compound & symmetry & method & result \\
\hline
francium thallium iron oxide (Fr2TlFeO4) & I-4 & r2SCAN+U & electron mass (in the ab plane) 0.46 m_e; electron mass (along c) 0.90 m_e \\
monoclinic ScP$_2$O$_7$ & P2$_1$ & DFT (r2SCAN) & elastic constant (C44) 49.2 GPa; elastic constant (C55) 17.9 GPa; elastic constant (C66) 47.3 GPa; elastic constant (C15) -13.7 GPa; elastic constant (C25) -15.7 GPa; elastic constant (C35) -12.3 GPa \\
tetragonal Sc$_5$MgIr$_4$ & P4/mmm & DFT (r2SCAN) & wavelength (dip in reflectance) 390 nm; reflectance (dip in reflectance) 31 % \\
orthorhombic Y$_3$RhPt$_2$ZnIn$_2$ & Amm2 & DFT (r2SCAN) & interband ε2 (0.5 eV) 83; interband ε2 (0.75 eV) 49; interband ε2 (1 eV) 31; interband ε2 (1.25 eV) 22; interband ε2 (1.5 eV) 16; interband ε2 (2 eV) 12 \\
NaGdCoWO6 & P21 & r2SCAN+U & elastic constant (C44) 69.4 GPa; elastic constant (C55) 65.5 GPa; elastic constant (C66) 64.8 GPa; elastic constant (C15) 5.0 GPa; elastic constant (C25) -2.5 GPa; elastic constant (C35) 9.1 GPa \\
CaAu2GeSe2S2 & C2 & r2SCAN+rVV10 shifted to the HSE06 gap & refractive index at long wavelengths 2.62; electronic permittivity 6.85; refractive index at 589 nm 2.85; birefringence at long wavelengths 0.184; birefringence at 589 nm 0.175; onset of direct absorption at 1 per μm 2.68 eV \\
TiPdIn2 & Cmcm & DFT (r2SCAN) & mean Bader charge (Ti) 1.23 e; mean Bader charge (Pd) -1.16 e; mean Bader charge (In) -0.03 e \\
trigonal AsP & P3m1 & r2SCAN+rVV10 & volume 23.4 Å³/atom \\
orthorhombic Sc$_5$MgPt$_6$ & Immm & DFT (r2SCAN) & states at the Fermi level per eV per atom of its element (Sc 3d) 0.47; states at the Fermi level per eV per atom of its element (Pt 5d) 0.22 \\
monoclinic AgZnGa$_5$ & C2/c & DFT (r2SCAN) & interband ε2 (3 eV) 8.5; interband ε2 (5 eV) 2.2 \\
monoclinic In$_2$Sn$_2$S$_3$ & C2/c & r2SCAN+rVV10 & elastic constant (C11) 39.2 GPa; elastic constant (C12) 16.1 GPa; elastic constant (C13) 22.8 GPa; elastic constant (C22) 38.4 GPa; elastic constant (C23) 23.6 GPa; elastic constant (C33) 68.8 GPa \\
monoclinic Mn$_6$OF$_{11}$ & Cm & r2SCAN+U & other spins edge below the valence band top 0.73 eV; other spins edge above the conduction band bottom 2.56 eV \\
monoclinic Mn$_4$Co$_4$GeSi$_3$ & Pm & DFT (r2SCAN) & resistivity times mean free path along worst axis 41.9 ×10⁻¹⁶ Ω m²; spin polarisation of current 96 % \\
orthorhombic RbTlS & Pnma & r2SCAN+rVV10 & energy above hull 0.0 meV/atom; cohesive energy 2.97 eV/atom; density 5.53 g/cm³; formation energy with spin-orbit coupling -0.861 eV/atom \\
Co(O2)F2 & P2/c & r2SCAN+U+rVV10 shifted to the HSE06 gap & refractive index at 589 nm (along b) 1.47; refractive index at 589 nm (along c) 1.47; refractive index at 589 nm (along a) 1.55 \\
Ca3PuHf2N6 & C2/m & DFT (r2SCAN) & site moments (Pu) 3.62 μB \\
monoclinic Nb$_2$FeGe$_2$ & C2/m & DFT (r2SCAN) & electrons per atom (filled shells, Ge 4p) 2.9; band centre from the Fermi level (filled shells, Ge 4p) -4.14 eV \\
orthorhombic C$_{11}$H$_{10}$Cl$_2$N$_4$OZn & Fdd2 & r2SCAN+rVV10 shifted to the HSE06 gap & refractive index at 589 nm (along a) 1.79; refractive index at 589 nm (along b) 1.76; refractive index at 589 nm (along c) 1.73 \\
orthorhombic Na$_3$TaS$_4$ & Fdd2 & hybrid DFT (HSE06) & calculated least direct gap 3.62 eV; calculated band gap with spin-orbit coupling 3.61 eV; calculated least direct gap with spin-orbit coupling 3.61 eV \\
trigonal BaSr$_2$Bi$_2$ & P$\bar{3}$m1 & r2SCAN+rVV10 & mean Bader charge (Ba) 1.31 e; mean Bader charge (Sr) 1.35 e; mean Bader charge (Bi) -2.01 e \\
La2YIr9 & R-3m & DFT (r2SCAN) & volume 18.2 Å³/atom \\
Ba2GaHP4O14 & P-1 & DFT (r2SCAN) & distance to the next valence band 0.07 eV \\
trigonal LiAcPt$_2$Sn$_2$ & P$\bar{3}$m1 & DFT (r2SCAN) & width of hyperbolic range 0.00 eV; mean interband ε2 from 800 to 2500 nm 22 \\
monoclinic CsSc(CO$_3$)$_2$ & C2/c & DFT (r2SCAN) & quadrupole coupling size (Sc) 12.8 MHz; highest NQR line (Sc) 2.74 MHz; field gradient Vzz (C) 2.78 ×10²¹ V/m²; field gradient's asymmetry (C) 0.08 \\